Simulation summary

| Compound | Case | Functional | Remark | σ_peak of the O K-edge absorption (single peak) [Mb] |
|---|---|---|---|---|
| amorphous InGaZnO4 | mean spectrum of 8 random O atoms, defect-free, quenched sample 7, 1 eV broadening, energy scale calibrated to ZnO's measured peak | r2SCAN with half a core hole | not checked against measurements; a learned potential made the glass | 1.01 |